[PBEsol] NbTaHfC3 in Imm2, #44, (1 0 0) surface, 9.5 Å slab: density of states within about 0.2 eV of the Fermi energy = 0.333 states/eV per atom
[PBEsol] rock-salt TiN in Fm-3m, (110) surface, 9.0 Å film: density of states within about 0.2 eV of the Fermi energy = 0.390 states/eV per atom
[revPBE] MoWSi4 in C2/m, #12, (1 0 0) surface, 3.9 Å slab: density of states within about 0.2 eV of the Fermi energy = 1.099 states/eV per atom
[PBEsol] TiGeSi in Fdd2, #43, (1 0 0) surface, 7.3 Å slab: density of states within about 0.2 eV of the Fermi energy = 0.791 states/eV per atom